First-principles data

- amorphous SiO2 with 4.1 OH per nm², reaction O-SiMe(OMe)2* + H2O → O-SiMe(OH)(OMe)* + MeOH (co-reactant's ligand exchange; following O-H* + SiMe(OMe)3 → O-SiMe(OMe)2* + MeOH; the grafted Si is bonded to one O of the surface), 1.45 nm² cell: transition-state theory on ωB97M-V//r²SCAN+rVV10 with a CCSD(T) cluster correction (remark: r2SCAN+rVV10 missed its lab check on barriers; one patch of a glass that a learned potential made) log10 of the rate coefficient in s⁻¹ for crossing the barrier out of the adsorbed state at 300 °C 1.3, log10 of the rate coefficient in s⁻¹ for crossing the barrier out of the adsorbed state at 400 °C 2.7
- otherwise H-passivated Si(110) surface, reaction SiH2Cl* + H* → SiH2* + HCl(g) (elimination from an adsorbed fragment; the group's Cl leaves with the other site's H, and its Si atom bonds to that site) at two bonded surface atoms (Si-SiH2Cl and Si-H), A = 1.25 nm² per surface cell: transition-state theory on rev-vdW-DF2//r²SCAN+rVV10 (remark: not checked against measurements; a lower path may exist) lg(k/s⁻¹) at 400 °C -6.2, lg(k/s⁻¹) at 600 °C -1.7, lg(k/s⁻¹) at 800 °C 1.1, lg(k/s⁻¹) at 1000 °C 3.1
- NH2/NH-terminated β-Si3N4(0001) (6.0 and 6.0 nm⁻², respectively), reaction N-H* + SiHCl3 → N-SiCl3* + H2 (first ligand exchange), in-plane supercell area of 1.50 nm²: transition-state theory on HSE06-D3(BJ)//r²SCAN+rVV10 with a ωB97M-V cluster correction (remark: r2SCAN+rVV10 missed its lab check on barriers) common logarithm of the rate coefficient in s⁻¹ for reaction from the adsorbed state at T = 300 °C -0.2, common logarithm of the rate coefficient in s⁻¹ for reaction from the adsorbed state at T = 400 °C 1.6
- otherwise H-passivated Si(110) surface, reaction SnH3* → SnH* + H2(g) (elimination from an adsorbed fragment; the group's H leaves with one of its own H atoms) at two bonded surface atoms (Ge-SnH3 and Ge-H), A = 1.25 nm² per surface cell: transition-state theory on RPBE//r²SCAN+rVV10 (remark: not checked against measurements; a higher saddle may lie on the way; the surface rearranged as it relaxed) lg(k/s⁻¹) at 400 °C 4.1, lg(k/s⁻¹) at 600 °C 6.2, lg(k/s⁻¹) at 800 °C 7.5, lg(k/s⁻¹) at 1000 °C 8.4
- bare rutile TiO2(110), reaction HfCl4 → HfCl3* + Cl* (dissociative adsorption), A = 1.15 nm² per surface cell: transition-state theory on ωB97M-V//r²SCAN+rVV10 (remark: r2SCAN+rVV10 missed its lab check on barriers; sensitive to the slab's thickness) log10 of the rate coefficient in s⁻¹ for crossing the barrier out of the adsorbed state at 100 °C 8.6, log10 of the rate coefficient in s⁻¹ for crossing the barrier out of the adsorbed state at 200 °C 9.7, log10 of the rate coefficient in s⁻¹ for crossing the barrier out of the adsorbed state at 300 °C 10.4, log10 of the rate coefficient in s⁻¹ for crossing the barrier out of the adsorbed state at 400 °C 10.9